PBEsol run on Ca4LaYN4 [P2/m] finished: v_L (polycrystal) = 4.634 km s⁻¹, transverse sound velocity v_t of the polycrystalline aggregate = 2.293 km s⁻¹, Debye temperature from elastic constants = 279.8 K
HSE06 run on BaAu3Ge [I4mm] finished: near-Fermi-level density of states (DOS, window half-width ≈ 0.2 eV) = 0.354 states/eV per atom
PBEsol run on FeTaF6 [Fm-3m], +1% uniaxial deformation along [001] finished: magnetic moment = 0.38 μB/atom
r2SCAN+D3(BJ)-ATM run on Sb4O2S2TeSe [Cm] finished: electron band mass = 0.29 mₑ